Within r2SCAN, fluorine on the carbon site in 4H-SiC (P6_3mc, no. 186) (4H polytype, charge +3, on the C site with 4 Si at 1.88 to 1.90 Å, atom: F with 4 Si at 1.88 to 2.33 Å, part of the defect) is found to have a Bader charge of F (ground state) of -0.92 e.
Within r²SCAN on r²SCAN+rVV10 geometries, a surface F atom (bonded to Si, and to Al of the adsorbate; 0.4 Å below the adsorbate-free surface's top heavy atom) beside intact adsorbed AlCl3 on F-terminated α-cristobalite SiO2(101) (4.9 F/nm²) (surface concentration Γ = 0.61 nm⁻²) is found to have a Bader charge of F (ground state) of -0.89 e and a Bader charge of F (with the core hole, counting its charge) of -0.09 e.
An F atom (bonded to Zr of the surface; accepting an H bond from O) of reacted HF (split into F (on Zr) and H (on O)) on hydroxylated monoclinic ZrO2(-111), with 4.5 bridging OH per nm² (coverage 0.75 per nm²) was studied in r²SCAN on r²SCAN+rVV10 geometries (remark: other products may be lower), where its Bader charge of F (ground state) equals -0.77 e, its Bader charge of F (with the core hole, counting its charge) equals -0.01 e and its adsorbate's gain of Bader electrons with the core hole (which overstates the charge transfer) equals 0.24.
Within r²SCAN on r²SCAN+rVV10 geometries, an F atom (in F4Mo; bonded to Mo; one of 3 alike) of reacted MoF6 (split into F4Mo (on Al and O) and 2 × F (on Al)) on bare (0001) surface of α-Al2O3 (surface concentration Γ = 0.73 nm⁻²) (remark: other products may be lower) is found to have a Bader charge of F (ground state) of -0.51 e and a range of the initial-state F 1s shifts over the like atoms (highest less lowest) of 0.25 eV.
BaF2 (Fm-3m) (fluorite-type structure) was studied in r2SCAN, where its Bader charge of F (on the site beside 4 Ba and 6 F) equals -0.86 e and its Bader charge of Ba (on the site beside 8 F) equals 1.71 e.
A complex of aluminum on the zirconium site and fluorine on the oxygen site in ordered Hf0.5Zr0.5O2 (Pc, no. 7) (polar orthorhombic phase, Hf and Zr in alternate (001) planes, charge 0, on the O site with 2 Zr at 2.04 to 2.16 Å and 1 Hf at 2.13 Å, atom: F with 1 Al at 1.98 Å, 1 Hf at 2.39 Å, 1 Zr at 2.44 Å and 1 O at 2.54 Å, part of the defect) was studied in r2SCAN, where its Bader charge of F (ground state) equals -0.86 e.
Within r²SCAN on r²SCAN+rVV10 geometries, an F atom (bonded to Al and Ru of the surface) of adsorbed atomic F on bare (110) face of RuAl (surface concentration Γ = 1.00 nm⁻²) is found to have a Bader charge of F (ground state) of -0.84 e, a Bader charge of F (with the core hole, counting its charge) of -0.12 e and an adsorbate's gain of Bader electrons with the core hole (which overstates the charge transfer) of 0.28.
Within r²SCAN on r²SCAN+rVV10 geometries, an F atom (bonded to C; one of 6 alike) of intact adsorbed hexafluoroacetylacetone (enol) on pristine Cu(111) (surface concentration Γ = 1.14 nm⁻²) is found to have a Bader charge of F (ground state) of -0.68 e, a Bader charge of F (with the core hole, counting its charge) of 0.04 e, an adsorbate's gain of Bader electrons with the core hole (which overstates the charge transfer) of 0.48 and a range of the initial-state F 1s shifts over the like atoms (highest less lowest) of 0.53 eV.
Within r²SCAN on r²SCAN+rVV10 geometries, an F atom (bonded to W; one of 5 alike) of intact adsorbed WF6 on NH2/NH-terminated a-Si3N4 (4.3 NH2 nm⁻², 4.3 NH nm⁻²) (surface concentration Γ = 0.86 nm⁻²) (remark: one small patch, and a learned potential made the glass; the surface is metastable, as it has a lower form; partly dissociated, with a bond stretched by over 18%) is found to have a Bader charge of F (ground state) of -0.59 e and a range of the initial-state F 1s shifts over the like atoms (highest less lowest) of 0.27 eV.
A surface F atom (bonded to Ti; level with the surface's top heavy atom; one of 6 alike) of fluorinated anatase TiO2(101), with 5.2 terminal F and 5.2 bridging F per nm² was studied in r²SCAN on r²SCAN+rVV10 geometries, where its Bader charge of F (ground state) equals -0.56 e and its Bader charge of F (with the core hole, counting its charge) equals 0.06 e.
An F atom (bonded to 3 Mo of the surface; one of 2 alike) of reacted F2 (split into 2 × F (on Mo)) on 0.5 ML O(3-fold hollow)/Mo(110)-(2×1) (surface concentration Γ = 0.89 nm⁻²) was studied in r²SCAN on r²SCAN+rVV10 geometries (remark: other products may be lower), where its Bader charge of F (ground state) equals -0.71 e, its Bader charge of F (with the core hole, counting its charge) equals -0.06 e and its adsorbate's gain of Bader electrons with the core hole (which overstates the charge transfer) equals 0.35.
An F atom (in C4F5; bonded to C; F-C 1.36 Å; one of 4 alike) of reacted octafluorocyclobutane (split into F (on Ti), C4F5 (on Ti) and 2 × F (on Si and Ti)) on clean (001)-oriented C54 TiSi2 surface (surface concentration Γ = 0.64 nm⁻²) was studied in r²SCAN on r²SCAN+rVV10 geometries (remark: the thin slab distorts; the surface is metastable, as it has a lower form; other products may be lower), where its Bader charge of F (ground state) equals -0.68 e, its Bader charge of F (with the core hole, counting its charge) equals 0.04 e, its adsorbate's gain of Bader electrons with the core hole (which overstates the charge transfer) equals 0.37 and its range of the initial-state F 1s shifts over the like atoms (highest less lowest) equals 0.15 eV.
Within r²SCAN on r²SCAN+rVV10 geometries, an F atom (in F2N; bonded to N; one of 2 alike) of reacted NF3 (split into F2N (on Si) and F (on Si)) on H/Si(111) (1 ML, one H on each top Si) (surface concentration Γ = 0.87 nm⁻²) (remark: other products may be lower) is found to have a Bader charge of F (ground state) of -0.36 e.
Within r²SCAN on r²SCAN+rVV10 geometries, an F atom (in a molecule with no bond to the surface; bonded to Cl; 2.0 Å above the adsorbate-free surface's top heavy atom) of intact adsorbed ClF3 on clean surface of InGaZnO4 in the amorphous phase (surface concentration Γ = 0.86 nm⁻²) (remark: one small patch, and a learned potential made the glass; partly dissociated, with a bond stretched by over 18%; at best metastable, as a reacted form is lower) is found to have a Bader charge of F (ground state) of -0.40 e.
Within r²SCAN on r²SCAN+rVV10 geometries, an F atom (bonded to C; one of 3 alike) of gaseous trifluoromethane (CHF3) (isolated, in vacuum) is found to have a Bader charge of F (ground state) of -0.66 e and a Bader charge of F (with the core hole, counting its charge) of 0.09 e.
An F atom (bonded to 2 Hf of the surface) of reacted XeF2 (split into Xe (with no bond to the surface) and 2 × F (on Hf)) on a-HfO2 (6.7 OH/nm²) (surface concentration Γ = 0.84 nm⁻²) was studied in r²SCAN on r²SCAN+rVV10 geometries (remark: one small patch, and a learned potential made the glass; other products may be lower), where its Bader charge of F (ground state) equals -0.77 e, its Bader charge of F (with the core hole, counting its charge) equals -0.02 e and its adsorbate's gain of Bader electrons with the core hole (which overstates the charge transfer) equals 0.23.
A complex of fluorine on the nitrogen site and tin on the gallium site in α-GaN (charge +1, atom: F with 3 Ga at 2.01 to 2.08 Å and 2 N at 2.56 Å, part of the defect) was studied in r2SCAN, where its Bader charge of F (ground state) equals -0.85 e.
Interstitial hydrogen in cubic CaF2 (charge +1, atom: F with 1 H at 1.13 Å, 1 F at 2.26 Å and 4 Ca at 2.51 to 2.55 Å, 1.1 Å from the defect) was studied in r2SCAN, where its Bader charge of F (ground state) equals -0.81 e and its change in the Bader charge of F (from the perfect crystal) equals 0.04 e.
An F atom (bonded to Si of the surface) of reacted MoF6 (split into F4Mo (on Ni and Si) and 2 × F (on Si)) on bare (010) surface of NiSi (space group Pnma, b < a and b < c) (surface concentration Γ = 0.89 nm⁻²) was studied in r²SCAN on r²SCAN+rVV10 geometries (remark: the thin slab distorts; the surface is metastable, as it has a lower form; other products may be lower), where its Bader charge of F (ground state) equals -0.85 e, its Bader charge of F (with the core hole, counting its charge) equals -0.07 e and its adsorbate's gain of Bader electrons with the core hole (which overstates the charge transfer) equals 0.34.
Within r²SCAN on r²SCAN+rVV10 geometries, an F atom (bonded to Hf, and to Ti of the surface; one of 4 alike) of intact adsorbed HfF4 on bare (100) face of TiN (surface concentration Γ = 0.86 nm⁻²) is found to have a Bader charge of F (ground state) of -0.76 e, a Bader charge of F (with the core hole, counting its charge) of -0.04 e and an adsorbate's gain of Bader electrons with the core hole (which overstates the charge transfer) of 0.55.
An F atom (in C4HF6; bonded to C; F-C 1.34 Å; one of 4 alike) of reacted hexafluorobutadiene (turned into C4HF6 (with H from the slab, on Ru)) on Ru(0001) surface with a monolayer of hydrogen adsorbed at fcc hollow sites (surface concentration Γ = 0.99 nm⁻²) was studied in r²SCAN on r²SCAN+rVV10 geometries (remark: other products may be lower), where its Bader charge of F (ground state) equals -0.67 e, its Bader charge of F (with the core hole, counting its charge) equals 0.05 e, its adsorbate's gain of Bader electrons with the core hole (which overstates the charge transfer) equals 0.37 and its range of the initial-state F 1s shifts over the like atoms (highest less lowest) equals 0.41 eV.
Within r²SCAN on r²SCAN+rVV10 geometries, an F atom (bonded to W; F-W 1.85 Å) of intact adsorbed WF6 on bare (110) face of NiAl (surface concentration Γ = 1.08 nm⁻²) (remark: partly dissociated, with a bond stretched by over 18%; may be in another magnetic state; at best metastable, as a reacted form is lower) is found to have a Bader charge of F (ground state) of -0.59 e, a Bader charge of F (with the core hole, counting its charge) of 0.01 e and an adsorbate's gain of Bader electrons with the core hole (which overstates the charge transfer) of 0.75.
A complex of interstitial fluorine and interstitial oxygen in diamond-cubic Ge (at the measured lattice, charge +1, atom: F with 2 Ge at 1.88 to 1.99 Å, part of the defect) was studied in r2SCAN, where its Bader charge of F (ground state) equals -0.75 e.
An F atom (in C4F6; bonded to C; F-C 1.34 Å; one of 3 alike) of reacted hexafluorobutadiene (inserted into a surface Ge-Si bond) on Si0.5Ge0.5(100)-(2×1):H with one H per dimer atom (surface concentration Γ = 0.82 nm⁻²) was studied in r²SCAN on r²SCAN+rVV10 geometries (remark: one random arrangement of the alloy; other products may be lower), where its Bader charge of F (ground state) equals -0.65 e, its Bader charge of F (with the core hole, counting its charge) equals 0.06 e, its adsorbate's gain of Bader electrons with the core hole (which overstates the charge transfer) equals 0.26 and its range of the initial-state F 1s shifts over the like atoms (highest less lowest) equals 0.14 eV.